Calculated properties

[RPBE ΔSCF on r2SCAN+rVV10 geometries] Ru(0001), with a quarter layer of O in hcp hollows (2×2), Br atom (bonded to Hf) of intact adsorbed HfBr4, coverage 0.99 per nm² (remark: its lab check passed, but had no case like this; partly dissociated, with a bond stretched by over 18%; a bond of the surface opens): binding energy of the Br 3d5/2 photoemission line (zero at the Fermi level, calibrated using one measured line) = 68.86 eV
[HSE06 ΔSCF on r2SCAN+rVV10 geometries] bare Si(100) slab with p(2×2) dimer buckling, Br atom (in Br3Si; bonded to Si; one of 3 alike) of reacted SiBr4 (split into Br3Si (on Si) and Br (on Si)), adsorbed at an areal density of 0.85/nm² (remark: its lab check passed, but had no case like this; other products may be lower): Br 3d5/2 XPS binding energy referred to the vacuum level of the surface before adsorption and calibrated to a single measured peak = 74.86 eV
[PBEsol ΔSCF on r2SCAN+rVV10 geometries] hydroxyl-covered monoclinic HfO2(-111) with OH densities of 2.3 nm⁻² (terminal) and 2.3 nm⁻² (bridging), Br atom (in Br3Hf; bonded to Hf, and to Hf of the surface; Br-Hf 2.66 Å, Br-surface Hf 2.87 Å) of the adsorbed product of the step O-H* + HfBr4 → O-HfBr3* + HBr, adsorbed at an areal density of 0.76/nm² (remark: its lab check passed, but had no case like this; the product may have lower forms): Br 3d5/2 XPS binding energy referred to the vacuum level of the surface before adsorption and calibrated to a single measured peak = 74.11 eV
[r2SCAN ΔSCF on r2SCAN+rVV10 geometries] clean AlN(10-10), Br atom (bonded to Al of the surface) of reacted HBr (split into Br (on Al) and H (on N)), adsorbed at an areal density of 1.08/nm² (remark: its lab check passed, but had no case like this; other products may be lower): Br 3d5/2 XPS binding energy referred to the vacuum level of the surface before adsorption and calibrated to a single measured peak = 73.64 eV